DFT results

When the recoil ejection of H from the surface of Si(110), with one H on each top Si atom (kick along the outward normal to the H atom, which has 1 H-Si bond to the surface and is outermost, 1.25 nm² cell at 0 K, one trajectory after a recoil of 3.803 eV) is calculated with r²SCAN molecular dynamics, the greatest force pulling the H back is 2.75 eV/Å, the rise of the H at the greatest force is 0.62 Å, the angle of its flight from the normal (as the H comes clear) is 38 degrees, the kinetic energy of its lateral motion (as the H comes clear) is 0.13 eV, the kinetic energy of the slab (as the H comes clear) is 0.04 eV and the largest displacement in the slab (as the H comes clear) is 0.08 Å.
We ran r²SCAN molecular dynamics on the recoil ejection of H from the surface of α-quartz SiO2(0001) with 9.7 geminal silanols per nm² (outward normal impulse on an outermost hydrogen atom bound to 1 surface oxygen atom, recoil energy 7.591 eV, one trajectory in a 1.44 nm² simulation cell at 0 K) and found that its greatest force pulling the H back is 5.17 eV/Å, its rise of the H at the greatest force is 1.15 Å, its angle of its flight from the normal (as the H comes clear) is 63 degrees, its kinetic energy of its lateral motion (as the H comes clear) is 1.37 eV, its kinetic energy of the slab (as the H comes clear) is 0.14 eV and its largest displacement in the slab (as the H comes clear) is 0.19 Å.